Computed values

1. K4ZrSe4 in P-421c, no spin: PBE formation energy -1.3 eV per atom
2. Zr2NbN2 in P4/nmm: r²SCAN formation energy -1.5 eV per atom